When a Ga atom (bonded to 4 O; 3.04 Å from the defect) at an O vacancy holding two H (charge 0; as two H on metals; the missing O was bonded to 1 Ga and 3 Zn; nearest metals Zn at 1.7 Å, Zn at 1.9 Å, Zn at 2.5 Å, Ga at 3.1 Å and In at 3.4 Å) in amorphous InGaZnO4 is calculated with DFT-r2SCAN (remark: such values missed their lab check; a learned potential made the glass; the sign means little, as η is near 1), the C_Q(⁷¹Ga) is -18.0 MHz and the asymmetry parameter η of the electric field gradient tensor is 0.99.